{"compound": "amorphous SiO2 with 4.1 OH/nm²", "system": "loss peak (mostly the symmetric C-H stretch of CH3 bonded to O) in the infrared difference spectrum (after less before, reacting groups only, field normal to the surface, 20 cm-1 line width) of the step O-H* + O-Hf(OMe)3* → (O)2Hf(OMe)2* + MeOH (earlier: Hf(OMe)4 monomer binds at O-H and loses OMe as MeOH), 1.5 nm² cell", "method": "r²SCAN+rVV10", "remark": "such values missed their lab check in r2SCAN+rVV10; one small patch, and a learned potential made the glass; the product may have lower forms", "band position (harmonic approximation) [cm^-1]": 2980}